Calculated properties

crystal; symmetry; system; method; remark; ΔE_sub [eV]
GaN₄Sc₂Y; Pm; Sc-site Mg (site 2 of 2), substitution level 1/8; r2SCAN+rVV10; -; 3.76
MgAl6HfN8; C2/m; In substituting for Al (site 1 of 3), 1 in 12; PBEsol; -; 4.48
rutile iridium oxide; -; Ir-site Pt, substitution level 1/8; optB88-vdW; doubtful: it includes the strain energy of another functional's geometry; 1.29
TlOCl; -; I substituting for Cl in a sheet, 1 in 8; r2SCAN+rVV10; -; 0.42
tetragonal strontium titanate; I4/mcm; Sr-site Rh, substitution level 1/8; r2SCAN; -; 8.77
Ca2Ni3GaSi4; P-4m2; Sr substituting for Ca, 1 in 8; PET-MAD-S 1.6 (machine-learned potential); -; 0.42
Hf₂PtS₆; P-3m1; S-site P (site 3 of 3), substitution level 1/24; optB86b-vdW; doubtful: it includes the strain energy of another functional's geometry; 2.69
Ba₂H₆LiNa; P4/mmm; Na-site Ca, substitution level 1/4; SevenNet-0 (machine-learned potential); -; -0.92
CdNaTe₂Tl; C2/m; Cd-site Li, substitution level 1/6; r2SCAN; -; -0.19
FeTa₃W₂; P4/mmm; Fe-site Cu, substitution level 1/4; N12; doubtful: it includes the strain energy of another functional's geometry; 1.05
Cu2HgSiS4; Pmn21; In substituting for Hg, 1 in 4; SCAN; doubtful: it includes the strain energy of another functional's geometry; -0.04
AlNi₂V; Fm-3m; Al-site Zn, substitution level 1/8; GAM; -; 0.93
Sr2Au4Ga3Ge; C222; Zn substituting for Ga (4-fold site), 1 in 9; LDA; doubtful: it includes the strain energy of another functional's geometry; 0.26
B₆MoV₂; P6/mmm; vanadium-site Mn, substitution level 1/6; PBEsol; -; 1.60
AuCoIr₂La₆; R3; Au-site Li, substitution level 1/4; BEEF-vdW; -; 1.75
CaCrF₆; R-3; Ca-site Bi, substitution level 1/4; r2SCAN+rVV10; -; 4.09
Hf₃Se₁₀TiZr; -; Se-site Cl (site 2 of 10) in a sheet, substitution level 1/20; HSE06; doubtful: it includes the strain energy of another functional's geometry; -0.30
Bi₂O₁₀Se₃; C2/c; O-site As (site 4 of 5), substitution level 1/20; MACE-MPA-0 (machine-learned potential); -; 3.29
delafossite PdCoO2; R-3m; Au substituting for Co, 1 in 7; r2SCAN+rVV10; -; 6.14
moncheite (platinum ditelluride); -; Pt-site Na, substitution level 1/9; MS1; doubtful: it includes the strain energy of another functional's geometry; 1.57
Ti2Ni; Fd-3m; In substituting for Ti (6-fold site), 1 in 16; r2SCAN+rVV10; -; 0.41
Mo₃NZn₂; P4₁32; N-site P, substitution level 1/4; PBEsol; -; 1.57
CdHg₂S₄Zn; R3m; Zn-site Ga, substitution level 1/4; r2SCAN+D3(BJ); doubtful: it includes the strain energy of another functional's geometry; 1.01
Cs₂H₂Pd; Pnnm; Pd-site Pt, substitution level 1/6; PBEsol; -; -0.32
As₄Mg₂SiSn; I-4; Mg-site In (site 2 of 2), substitution level 1/10; r2SCAN+D3(BJ)-ATM; -; 1.72
InS₂Sc₄; P2₁/m; S-site I, substitution level 1/8; LDA; doubtful: it includes the strain energy of another functional's geometry; 3.28
Al₃Pd₃PtSi; R3; Pt-site Ag, substitution level 1/4; rMS-RPBEl; doubtful: it includes the strain energy of another functional's geometry; 2.23
NaLi2AsO4; Pmn21; P substituting for O (site 2 of 3), 1 in 16; PBEsol; -; 5.51
SnPtSe4; C2/m; S substituting for Se (next to 2 Pt and 1 Sn), 1 in 24; rVV10; doubtful: the reference from which the result counts may be unsound; -0.15
Cd₇S₈Zn; Amm2; Cd-site In (site 2 of 5), substitution level 1/14; PBEsol+D3; doubtful: it includes the strain energy of another functional's geometry; 0.68
Cs₃NaPb₄; P2₁/m; Pb-site Sn (5-fold site), substitution level 1/16; r2SCAN; -; 0.03
CdO₄Sn₃; P2₁/m; O-site N (site 1 of 4), substitution level 1/16; HSE06+D3(BJ); doubtful: it includes the strain energy of another functional's geometry; 4.13